Simulation summary

| formula | space group | case | theory | result |
|---|---|---|---|---|
| NaCl-type indium monoselenide | - | Nb incorporated on the In sublattice, 1 out of 16 | r²SCAN | electronic density of states near the Fermi level (within about 0.4 eV) 0.404 states/eV per atom |
| Y6BS5 | C2/m | - | r2SCAN+SOC | electronic density of states near the Fermi level (within about 0.4 eV) 0.327 states/eV per atom |
| ordered Hf$_{0.5}$Ti$_{0.5}$Mn$_2$ | F$\bar{4}$3m | - | optB88-vdW | electronic density of states near the Fermi level (within about 0.4 eV) 1.268 states/eV per atom; spin polarisation near the Fermi level 24.64 %; largest single-site spin moment (m$_{max}$) 0.815 μ_B |
| RuCo$_2$Ni$_3$Al$_6$ | I4mm | neutral missing Al atom (site 2 of 3), simulation box of 24 atoms | HSE | electronic density of states near the Fermi level (within about 0.4 eV) 0.261 states/eV per atom; spin polarisation near the Fermi level 10.65 %; net magnetic moment of the simulation cell (spin only) 4.874 μ_B; largest single-site spin moment (m$_{max}$) 1.496 μ_B |
| Cr3Ge | Pm-3n | - | r²SCAN | electronic density of states near the Fermi level (within about 0.4 eV) 0.717 states/eV per atom |
| B8 aluminum arsenide | - | Se incorporated on the Al sublattice, 1 out of 18 | optB88-vdW | electronic density of states near the Fermi level (within about 0.4 eV) 0.241 states/eV per atom |
| W3GaAl3Ge2 | C2 | neutral Al vacancy (next to 3 Ga, 2 Ge and 5 W), 27-atom cell | vdW-DF3-opt1 | electronic density of states near the Fermi level (within about 0.4 eV) 0.326 states/eV per atom |
| HfZrSbAs | P-6m2 | neutral Hf vacancy, 32-atom cell | MN12-L | electronic density of states near the Fermi level (within about 0.4 eV) 0.424 states/eV per atom |
| Ta$_6$GaSb | Pm$\bar{3}$ | neutral Sb antisite on the Ta site, simulation box of 32 atoms | r2SCAN+SOC | electronic density of states near the Fermi level (within about 0.4 eV) 0.702 states/eV per atom |
| D03 Fe$_3$Ga | - | Ni incorporated on the Ga sublattice, Ni doping level: 12.5% | vdW-DF2 | electronic density of states near the Fermi level (within about 0.4 eV) 1.084 states/eV per atom; spin polarisation near the Fermi level -42.89 %; net magnetic moment of the simulation cell (spin only) 52.08 μ_B; largest single-site spin moment (m$_{max}$) 2.386 μ_B |
| Sr$_2$Mg$_4$InGa$_3$ | P$\bar{4}$m2 | - | r²SCAN | electronic density of states near the Fermi level (within about 0.4 eV) 0.496 states/eV per atom |
| Ba$_4$Pd$_3$ | I$\bar{4}$3d | Ni incorporated on the Pd sublattice, 1 out of 12 | HSE | electronic density of states near the Fermi level (within about 0.4 eV) 0.489 states/eV per atom |
| Mg7TiH16 | Fm-3m | neutral Mg interstitial, 24-atom cell | DFT-LDA | electronic density of states near the Fermi level (within about 0.4 eV) 0.092 states/eV per atom; net magnetic moment of the simulation cell (spin only) 0.000 μ_B; largest single-site spin moment (m$_{max}$) 0.000 μ_B |
| RhPd$_7$ | Fm$\bar{3}$m | Pt incorporated on the Rh sublattice, 1 out of 4 | HSEsol | electronic density of states near the Fermi level (within about 0.4 eV) 1.171 states/eV per atom |
| PdAu | C2/m | neutral missing Pd atom, simulation box of 36 atoms | GGA-PBEsol | electronic density of states near the Fermi level (within about 0.4 eV) 0.947 states/eV per atom |
| Ca4ZnAl | P4/mmm | - | HSE | electronic density of states near the Fermi level (within about 0.4 eV) 0.571 states/eV per atom |